Calculated properties

HSE06-D3(BJ)//r2SCAN+rVV10 with a ωB97M-V cluster correction predicts that the reaction O-H* + Si(OMe)4 + NH3 → O-Si(OMe)3* + MeOH + NH3 (first ligand exchange) on α-cristobalite SiO$_2$(101) with a single-silanol density of 4.9 nm⁻² (simulation box cross-sectional area: 1.63 nm2) (remark: not checked against measurements) has a joint adsorption energy of both molecules before reaction, negative if bound of -1.72 eV, an overall reaction energy ΔE (isolated reactants → isolated products) of -0.69 eV, a reaction energy from isolated reactants to adsorbed products (before desorption) of -1.76 eV and an E$_{des}$ (both gaseous products) of 1.07 eV.